Calculated properties

Task: estimate the HSE06 result for a nearest-neighbor N_{i}–Sc_{Ga} pair in alpha-gallium mononitride (net spin 1 μB at charge +2 and 2 μB at charge +1).
Answer: (2+/+) charge transition level above the VBM 0.52 eV and (2+/+) charge transition level below the CBM 2.70 eV

Q: What does a mean-field microkinetic model on rev-vdW-DF2 (worse than guessing on published processes) give for thermal ALD of Ni on Ni(111) using Ni(CH2CHCH2)Cp followed by NH3 (doses: 10 Pa for 2 s then 100 Pa for 10 s, with 5 s purges) (remark: this model missed its lab check; the model has no sink for the precursor's carbon, so any that stays limits growth; saturation is unsure, as dense layers rebuild the surface; self-limited growth)?
A: The net Ni atom uptake per ALD cycle at 400 °C is 2.2 atoms/nm².

Q: What does HSE06 give for C replacing O near the interface of an amorphous HfO2 layer on amorphous In2O3 (6.4 Å into the amorphous In2O3 from interface 1) (remark: one site in one model; one charge is only metastable; the glass itself may hold the carrier; includes a wider rearrangement of the stack; a lower state of another sort isn't counted; an unsure charge correction; this method missed its lab check)?
A: The E(+6/+4) − E_V, with E_V of amorphous In2O3 is 2.85 eV.

Q: What does PW6B95-D3(BJ)//ωB97X-D3(BJ) give for the reactant complex of the gas-phase oxidative addition CuCp + HCl → CuHCpCl (singlet) (remark: not checked against measurements)?
A: The enthalpy minus the summed enthalpies of the isolated reactants, all at 298 K is -63.5 kJ mol⁻¹.

Q: What does harmonic transition-state theory on r2SCAN+rVV10//rev-vdW-DF2 give for the reaction MoCpN* → Mo(Cp)* + N* on Mo(110) (remark: the same calculation in rev-vdW-DF2 missed its lab check on barriers; an adsorbate's ring lies on the surface, and has nearly left its metal)?
A: The lg(k_rev/s⁻¹) at 300 °C, site-normalised, unit coverages is 7.2.

Q: What does RPBE + harmonic transition-state theory on rescaled r2SCAN geometries and vibrations give for C_{i} migration in hafnium diboride [P6/mmm] (in the slowest direction, along [001]) (remark: not checked against measurements; most of the impurity would be trapped at vacancies, so a measured diffusivity would be lower)?
A: The log10 of the diffusion coefficient in m²/s at 100 °C is -34.1, the log10 of the diffusion coefficient in m²/s at 400 °C is -21.5, the log10 of the diffusion coefficient in m²/s at 800 °C is -15.6, the Arrhenius activation energy E_a of diffusion at 400 °C is 2.09 eV and the log₁₀[D₀/(m² s⁻¹)] at 400 °C is -5.8.

Task: estimate the rev-vdW-DF2 result for H2 adsorbed on the (111) surface of Rh precovered with 2.5 Me-amd per nm² (1.57 nm² cell, Me-amd: N,N'-dimethylacetamidinate) (remark: it may split as it lands).
Answer: shortest H–Rh bond length between adsorbate and surface 1.68 angstrom and hydrogen–hydrogen bond length in the adsorbate 0.95 angstrom

Q: What does HSE06 give for Se_{N} in beta-trisilicon tetranitride (charge +2, spin 1/2, on the N site with 3 Si at a mean 1.73 Å, about C3h symmetry, nucleus: Se with 3 Si at 2.25 Å, part of the defect and with the most spin) (remark: the isotropic part lacks core polarization; in a test radical the isotropic part was over 25% off the all-electron value)?
A: The isotropic ⁷⁷Se hyperfine coupling constant is 148 MHz and the anisotropic ⁷⁷Se hyperfine coupling constant b (A∥ = a + 2b) is 332 MHz.

Task: estimate the r2SCAN on r2SCAN+rVV10 geometries result for hexagonal 2H-WSe2 (P63/mmc) with Se sites 1% occupied by Te (3.2×10²⁰ dopants/cm³) (bulk layered crystal, periodic array of neutral dopants, at the undoped r2SCAN+rVV10 lattice, no spin-orbit coupling) (remark: not checked against measurements).
Answer: dopant-induced VB edge shift (host-core reference) 0.000 eV, remaining spectral weight at the top of the valence band 100 %, Te-projected weight of the valence-band edge 0.3 %, doping-induced conduction band edge shift (aligned at the host cores) -0.007 eV, unfolded spectral weight of the conduction band minimum 99 % and projection of the CBM state onto Te 0.5 %

Task: estimate the r2SCAN on HSE06 geometries result for a nearest-neighbor Te_{Si}–S_{Si} pair in elemental silicon-I (charge +1, spin 1/2, about Cs symmetry, nucleus: Si with 1 S at 2.29 Å and 3 Si at 2.33 to 2.36 Å, 3.97 Å from the atom with the most spin) (remark: probably depends on the cell's size; sensitive to the k-mesh; the isotropic part lacks core polarization).
Answer: ²⁹Si isotropic hyperfine coupling constant -25.0 MHz and axial spin-dipolar term b of the ²⁹Si A-tensor (A∥ = a_iso + 2b) -7.66 MHz

Task: estimate the PBEsol result for Pca2₁ HfO2 with 6.25% Al on cation sites and 3.12% H on anion sites (stress-free, one quasi-random Hf30Al2O62H2 cell, uniform polarization reversal with the polar and spacer layers swapping roles) (remark: not checked against measurements; another path to the same state is lower).
Answer: ferroelectric switching energy barrier 92.5 meV per formula unit

Q: What does PBEsol ΔSCF on r2SCAN+rVV10 geometries give for a C atom (bonded to 2 H and 2 C; one of 2 alike) of intact adsorbed BuSH on pristine RuAl(110) (coverage 1.00 per nm²) (remark: not checked against measurements; at best metastable, as a reacted form is lower; the hole is probably overscreened in this small cell; a charge-transfer final state, so the main line may lie higher)?
A: The core-level C 1s binding-energy shift (relative to C bonded to 2 H and 2 C in gaseous BuSH, the higher in binding energy of 2 such, after adding the adsorbate-free surface's work function) is -0.54 eV.